Computed values

Compound  Space group  Functional  Result  experimental value
Y2SiO4(CO3)  P-1, no. 2  DFT-r2SCAN  shear modulus 65.2 GPa; elastic modulus 169 GPa; Poisson's ratio ν 0.30; ρ 4.36 g/cc; bulk modulus B 137 GPa; universal anisotropic index 0.64  density = 4.47 g/cm³ (iimoriite)
Rb2ZrSi2O7  P21/m, no. 11  r²SCAN + SOC  valence-band spin-splitting energy 0.00 meV; valence-band spin-splitting constant 0.00 eV Å; conduction band spin-splitting energy 0.00 meV; spin-splitting coefficient α for conduction electrons 0.00 eV Å  -
La4ZnSe2S  P2/m, no. 10  r²SCAN+rVV10  lanthanum 5d density of states at the Fermi energy per eV per lanthanum atom 0.66; lanthanum 4f density of states at the Fermi energy per eV per lanthanum atom 0.10; zinc 3d density of states at the Fermi energy per eV per zinc atom 0.010; selenium 4p density of states at the Fermi energy per eV per selenium atom 0.089; sulfur 3p density of states at the Fermi energy per eV per sulfur atom 0.031  -
TaV5Pt2  P-4m2, no. 115  DFT-r2SCAN  DOS at E_F 0.89 per eV per atom  -
MgPt2AuO6  Cmmm, no. 65  DFT-r2SCAN  Bader partial charge averaged over Mg sites 1.77 e; Bader partial charge averaged over Pt sites 1.48 e; Bader partial charge averaged over Au sites 1.11 e; Bader partial charge averaged over O sites -0.97 e  -
RbTiIBr4  C2/m, no. 12  r²SCAN+rVV10  number of 4p electrons per bromine atom in filled states 5.4; Br 4p-band center vs. VBM (occupied states) -2.08 eV  -
C13H32Br2N2O2  P1, no. 1  r²SCAN+rVV10  44 component of the elastic stiffness tensor in Voigt notation 4.4 GPa; 55 component of the elastic stiffness tensor in Voigt notation 7.6 GPa; 66 component of the elastic stiffness tensor in Voigt notation 5.0 GPa; 14 component of the elastic stiffness tensor in Voigt notation -0.5 GPa; 15 component of the elastic stiffness tensor in Voigt notation 0.4 GPa; 16 component of the elastic stiffness tensor in Voigt notation -0.5 GPa  -
Mg3PtGa3  C2/m  DFT-r2SCAN  nearest-neighbour Pt–Ga distance 2.54 Å; shortest Ga–Ga distance 2.58 Å; nearest-neighbour Mg–Ga distance 2.70 Å; nearest-neighbour Mg–Pt distance 2.76 Å  -